Simulation summary

With HSE06 ΔSCF on r2SCAN+rVV10 geometries, we obtain for a surface Hf atom (bonded to 6 O, and to S of the adsorbate; 1.8 Å below the adsorbate-free surface's top heavy atom) beside intact adsorbed HexSH on hydroxylated monoclinic HfO2(-111), with 2.3 terminal OH and 2.3 bridging OH per nm² (coverage 0.76 per nm²) (remark: its lab check passed, but had no case like this; less sure for a transition metal in a compound) a hafnium 4f7/2 core-electron binding energy shift (ΔCEBE) from the same level in the substrate of 0.09 eV.